Simulation summary

| Formula | Space group | Theory | Formation energy from the elements [eV per atom] | expt. |
|---|---|---|---|---|
| AgAs2MnO7 | #5 | r²SCAN+U | -1.39 | - |
| CoCl2·2H2O | #12 | r²SCAN+U+rVV10 | -1.09 | formation enthalpy -220.6 kcal/mol for CoCl2(H2O)2 (298.15 K) |
| AsCaMgSbSr | #36 | r²SCAN+rVV10 | -1.20 | - |
| SnTaF7 | P21/m | r2SCAN | -3.15 | - |
| chalcopyrite MgN2Si | #122 | r2SCAN | -1.34 | - |
| CuF6Rb3 | #87 | r2SCAN | -2.55 | - |
| Rb2LiVCl6 | C2/m | r²SCAN+U | -1.96 | - |
| Mg2ZrO4 | C2/m | r2SCAN | -3.21 | - |